DFT results

When the Mg–Be complex (Mg_Si–Be_Si) in 4H-silicon carbide (P63mc) (4H polytype, charge -1, spin 1/2, on the hexagonal site of Si and the hexagonal site of Si, about C1 symmetry, nucleus: C with 4 Si at 1.88 to 1.91 Å, 2.89 Å from the atom with the most spin) is calculated with HSE (remark: may be spin-contaminated), the carbon-13 contact hyperfine coupling is 14.0 MHz, the dipolar ¹³C hyperfine coupling constant T (A∥ = a_iso + 2T) is 9.62 MHz, the Voronoi spin population of the atom is 0.082 electrons, the s-orbital spin population in the atom's PAW sphere is 0.004 electrons and the p-projected spin magnetization within the atom's PAW sphere is 0.050 electrons.

When the Be–Be complex (Be_C–Be_C) in carbon (Fd-3m) (charge 0, spin 1, about C3v symmetry, nucleus: C with 4 C at 1.51 to 1.55 Å, 1.51 Å from the atom with the most spin, mean of 3 alike) is calculated with PBEsol on HSE06 geometries, the carbon-13 contact hyperfine coupling is -3.64 MHz, the dipolar ¹³C hyperfine coupling constant T (A∥ = a_iso + 2T) is 0.70 MHz and the Voronoi spin population of the atom is 0.005 electrons.